Simulation summary

Crystal  Space group  System  Functional  Remark  Result
the gas-phase dissociative ionization e⁻ + WCl5(OMe2) → WCl4(OMe2)⁺ + Cl + 2 e⁻  -  -  B2GP-PLYP-D3(BJ)//ωB97X-D3(BJ)  not checked against measurements  thermodynamic threshold (T = 0 K) 10.17 eV
Ta  Im-3m  Co migration by the interstitial mechanism  PBEsol on r2SCAN geometries  not checked against measurements; activation energies built on it missed their lab check  barrier to long-range 3D migration 0.04 eV
Si(001)-(2×1) with first-layer atoms of Ge and all other surface sites capped by H  -  reaction GeH2* → Ge* + H2(g) (elimination from an adsorbed fragment; the group's H leaves with one of its own H atoms) bridging the two atoms of one dimer (Ge and Ge), slab model with a 2.36 nm² lateral cell  r2SCAN+rVV10  not checked against measurements  reaction energy with products at infinite separation 0.77 eV
the gas-phase dissociation InMe → In + CH3  -  -  B2GP-PLYP-D3(BJ)//ωB97X-D3(BJ)  not checked against measurements  bond dissociation energy (BDE) at 0 K 2.17 eV